First-principles data

Li₂GeAs₂ in P2₁/c, monoclinic
functional: DFT-r2SCAN
mean electron effective mass: 0.70 m_e

Rb3VF6 in C2/m
functional: r2SCAN+U
magnetisation: 0.13 T

CuPd₃Ca₂Si₄ in P-4m2, tetragonal
functional: DFT-r2SCAN
electrons per atom (filled shells, Pd 4d): 9.3
band centre from the Fermi level (filled shells, Pd 4d): -4.21 eV
electrons per atom (filled shells, Cu 3d): 9.7
band centre from the Fermi level (filled shells, Cu 3d): -3.51 eV
electrons per atom (filled shells, Si 3p): 3.1
band centre from the Fermi level (filled shells, Si 3p): -3.30 eV

SrRuPdAs2 in I-4m2
functional: DFT-r2SCAN
mean Bader charge (Sr): 1.43 e
mean Bader charge (Ru): -0.11 e
mean Bader charge (Pd): -0.30 e
mean Bader charge (As): -0.51 e

Nd3PuN4 in P2/c
functional: DFT-r2SCAN
volume: 16.5 Å³/atom

CePu3Br8 in C2/m
functional: r2SCAN+rVV10
states at the Fermi level: 0.23 per eV per atom

C₉H₁₄EuN₃O₁₀S₃ in P-1, triclinic
functional: DFT-HSE06
calculated band gap: 2.13 eV

C₁₄H₁₆N₂OPd in P-1, triclinic
functional: r2SCAN+rVV10
energy above hull: 189 meV/atom
cohesive energy: 4.84 eV/atom
density: 1.80 g/cm³

ScMgCu₃Se₄ in P-43m, cubic
functional: DFT-r2SCAN
nearest neighbours (Sc–Se): 2.50 Å
nearest neighbours (Cu–Se): 2.51 Å
nearest neighbours (Mg–Se): 2.54 Å

Ni₄Y₃B₄C₃ in I4/mmm, tetragonal
functional: DFT-r2SCAN
reflectance (450 nm): 52 %
reflectance (550 nm): 50 %
reflectance (633 nm): 51 %
reflectance (650 nm): 51 %

LaY2GaC in P4/mmm
functional: DFT-r2SCAN
interband ε2 (3 eV): 9.9
interband ε2 (5 eV): 7.8

Rh₉MnW₂ in P4/mmm, tetragonal
functional: DFT-r2SCAN
nearest neighbours (W–Rh): 2.62 Å
nearest neighbours (Rh–Rh): 2.68 Å
nearest neighbours (Mn–Rh): 2.71 Å

Ba2SrBiO6 in P-31c
functional: DFT-r2SCAN
electrons per atom (filled shells, O 2p): 5.1
band centre from the Fermi level (filled shells, O 2p): -1.19 eV

HfNbCAs in P63mc
functional: DFT-r2SCAN
shear modulus: 134 GPa
Young's modulus: 328 GPa
Poisson ratio: 0.23
density: 9.92 g/cm³
hydrostatic bulk modulus: 198 GPa
universal anisotropy index: 0.25

Sc3Rh2Ga9 in Immm
functional: DFT-r2SCAN
field gradient Vzz (Rh): -2.32 ×10²¹ V/m²
field gradient's asymmetry (Rh): 0.77

SnHF₅ in C2/c, monoclinic
functional: r2SCAN+rVV10
electron mass (at 2° from c): 0.57 m_e
electron mass (at 2° from the normal to the bc plane): 0.70 m_e
electron mass (along b): 0.80 m_e

InCr(BO3)2 in R-3
functional: r2SCAN+U
magnetisation: 0.37 T

potassium hydroxide in P2₁/c, monoclinic
functional: DFT-r2SCAN
mean electron effective mass: 0.47 m_e

rhombohedral KNbO3 in R3m
functional: DFT-r2SCAN
bulk modulus: 124 GPa
experiment: KNbO3 (orthorhombic, Amm2): bulk modulus = 143 GPa (300 K, isothermal, Murnaghan fit to 12 GPa, high-pressure X-ray diffraction)

Ca₂K₂CsCl₇ in I4/mmm, tetragonal
functional: DFT-HSE06
calculated least direct gap: 6.50 eV
calculated band gap with spin-orbit coupling: 6.36 eV

Ga₃AuNa₂ in Cm, monoclinic
functional: DFT-r2SCAN
nearest neighbours (Ga–Ga): 2.58 Å
nearest neighbours (Au–Ga): 2.60 Å
nearest neighbours (Na–Au): 3.05 Å
nearest neighbours (Na–Ga): 3.07 Å

Fe₂Sr₃O₄Cl₂ in I4/mmm, tetragonal
functional: r2SCAN+U
mean Bader basin volume (Sr): 16.6 Å³
mean Bader basin volume (Fe): 11.5 Å³
mean Bader basin volume (O): 13.5 Å³
mean Bader basin volume (Cl): 28.3 Å³

Cu₃Ni₄Mn in P2/c, monoclinic
functional: DFT-r2SCAN
nearest neighbours (Ni–Ni): 2.45 Å
nearest neighbours (Ni–Cu): 2.46 Å
nearest neighbours (Mn–Ni): 2.47 Å

AuPt₂Si₄ in R-3m, rhombohedral
functional: DFT-r2SCAN
width of hyperbolic range: 0.00 eV
mean interband ε2 from 800 to 2500 nm: 27